Calculated properties

At the PBEsol on r2SCAN geometries level, P on W's site in amorphous W50Si20N30 (mean over sites) (remark: not checked against measurements; a learned potential made the glass; some hops differ from the host atom's; some hops don't start from their lowest state; only 2 sites gave a value; sites were chosen for an easy hop of the host's atom) shows a binding energy to a neighbouring W vacancy (positive if they attract) of 0.48 eV and an activation energy of the vacancy hop relative to W's own (barrier difference less binding) of -0.72 eV.

According to RPBE on r2SCAN geometries, amorphous W2N with one W atom replaced by Ge (mean of the per-site values) (remark: not checked against measurements; a learned potential made the glass; sites were chosen for an easy hop of the host's atom) has a binding energy to a neighbouring W vacancy (positive if they attract) of 0.09 eV.

According to RPBE on r2SCAN geometries, amorphous W64B20N16 with one W atom replaced by Li (mean of the per-site values) (remark: not checked against measurements; a learned potential made the glass; only 2 sites gave a value; sites were chosen for an easy hop of the host's atom) has a binding energy to a neighbouring W vacancy (positive if they attract) of 0.39 eV, a barrier to hop into a neighbouring W vacancy of 0.23 eV and an activation energy of the vacancy hop relative to W's own (barrier difference less binding) of -0.87 eV.

According to PBEsol on r2SCAN geometries, amorphous W64B20N16 with one W atom replaced by P (mean of the per-site values) (remark: not checked against measurements; a learned potential made the glass; some hops don't start from their lowest state; some hops differ from the host atom's; only 2 sites gave a value; sites were chosen for an easy hop of the host's atom) has a binding energy to a neighbouring W vacancy (positive if they attract) of -0.08 eV and an activation energy of the vacancy hop relative to W's own (barrier difference less binding) of -0.51 eV.

At the r2SCAN level, V on W's site in amorphous W50Si20N30 (mean over sites) (remark: not checked against measurements; a learned potential made the glass; sites were chosen for an easy hop of the host's atom) shows a binding energy to a neighbouring W vacancy (positive if they attract) of 0.10 eV and an activation energy of the vacancy hop relative to W's own (barrier difference less binding) of -0.36 eV.

At the PBEsol on r2SCAN geometries level, amorphous Ni55W45 with one W atom replaced by In (mean of the per-site values) (remark: not checked against measurements; a learned potential made the glass; only 1 site gave a value; sites were chosen for an easy hop of the host's atom) shows a binding energy to a neighbouring W vacancy (positive if they attract) of 0.59 eV.

According to PBEsol on r2SCAN geometries, Sn on W's site in amorphous WSi2 (mean over sites) (remark: not checked against measurements; a learned potential made the glass; some hops differ from the host atom's; only 2 sites gave a value; sites were chosen for an easy hop of the host's atom) has a binding energy to a neighbouring W vacancy (positive if they attract) of 0.48 eV and an activation energy of the vacancy hop relative to W's own (barrier difference less binding) of -1.93 eV.

According to r2SCAN, amorphous W64B20N16 with one W atom replaced by In (mean of the per-site values) (remark: not checked against measurements; a learned potential made the glass; only 1 site gave a value; sites were chosen for an easy hop of the host's atom) has a binding energy to a neighbouring W vacancy (positive if they attract) of 0.92 eV, a barrier to hop into a neighbouring W vacancy of 0.23 eV and an activation energy of the vacancy hop relative to W's own (barrier difference less binding) of -1.70 eV.

According to RPBE on r2SCAN geometries, amorphous WN with one W atom replaced by K (mean of the per-site values) (remark: not checked against measurements; a learned potential made the glass; only 1 site gave a value; sites were chosen for an easy hop of the host's atom) has a binding energy to a neighbouring W vacancy (positive if they attract) of 0.42 eV.

According to PBEsol on r2SCAN geometries, Ge on W's site in amorphous W36Si14N50 (mean over sites) (remark: not checked against measurements; a learned potential made the glass; only 1 site gave a value; sites were chosen for an easy hop of the host's atom) has a binding energy to a neighbouring W vacancy (positive if they attract) of 0.65 eV.